Computed values

Ta2C in #164, nitrogen trapped by the carbon vacancy, N at a site neighboring 6 Ta by r2SCAN (remark: not checked against measurements) => binding energy of interstitial N to the vacancy (positive if they attract, without zero-point energy) 3.20 eV, binding energy of interstitial N to the vacancy (positive if they attract, with zero-point energy) 3.21 eV
WC in #187, nitrogen trapped by the tungsten vacancy, N surrounded by 5 W and 1 C, with matrix C pushed off the regular sites by RPBE on rescaled r2SCAN geometries (remark: not checked against measurements) => binding energy of interstitial N to the vacancy (positive if they attract, without zero-point energy) 4.13 eV, binding energy of interstitial N to the vacancy (positive if they attract, with zero-point energy from r2SCAN) 4.19 eV